Calculated properties

| Compound | Space group | System | Method | Remark | Substitution energy E_sub [eV] |
|---|---|---|---|---|---|
| YNi₂Zn₃ | P6/mmm | strontium incorporated on the yttrium sublattice, 1-in-6 replacement | DFT-LDA | doubtful: it includes the strain energy of another functional's geometry | 1.2 |
| rhombohedral perovskite LaCuO₃ | - | gadolinium incorporated on the lanthanum sublattice, 1-in-8 replacement | r2SCAN meta-GGA | - | 0.4 |
| AuSb | Pnma | bismuth incorporated on the antimony sublattice, 1-in-16 replacement | HSE06 hybrid DFT | doubtful: it includes the strain energy of another functional's geometry | 0.0 |
| AgCrTeF₂ | P2/m | chlorine incorporated on the fluorine sublattice, 1-in-12 replacement | vdW-DF2 | doubtful: it includes the strain energy of another functional's geometry | 2.4 |
| ordered AgGaS₀.₅Se₁.₅ | C2 | indium incorporated on the gallium sublattice, 1-in-8 replacement | r2SCAN+rVV10 | doubtful: it includes the strain energy of another functional's geometry | 0.2 |
| ordered Ga₀.₆₂₅Al₀.₃₇₅P₀.₆₂₅As₀.₃₇₅ | P1 | zinc incorporated on the aluminum sublattice (next to 1 As, 1 Ga and 2 P), 1-in-6 replacement | PBEsol+D3(BJ) | doubtful: it includes the strain energy of another functional's geometry | 0.8 |
| ZrSn₃S₄Se₄ | C2/m | chlorine incorporated on the sulfur sublattice (next to 3 Sn), 1-in-8 replacement | GGA-PBEsol | - | -0.9 |
| InGa₂As₂Sb | I-4m2 | silicon incorporated on the gallium sublattice, 1-in-10 replacement | r2SCAN+D3(BJ) | doubtful | 1.2 |
| BaMg2 | P63/mmc | La substituting for Ba, 1 in 12 | optB88-vdW | doubtful: it includes the strain energy of another functional's geometry | 0.4 |
| chromium dinitride | P6₃/mmc | tungsten incorporated on the chromium sublattice, 1-in-18 replacement | GGA-PBEsol | - | 0.7 |
| Ag₅Pb₂O₆ | P-31m | cadmium incorporated on the silver sublattice (3-fold site), 1-in-10 replacement | DFT-LDA | doubtful: it includes the strain energy of another functional's geometry | -0.9 |
| wurtzite-stannite Cu2ZnGeS4 | Pmn21 | As substituting for S (site 1 of 3), 1 in 16 | r2SCAN meta-GGA | - | 1.5 |